Within HSE06, GeSiSn2Te6 (P31m, #157) (remark: doubtful: it includes the strain energy of another functional's geometry) is found to have a ΔH_mix relative to SnSiTe3 (P-31m) and SnGeTe3 (P-31m) of 0.609 meV per atom.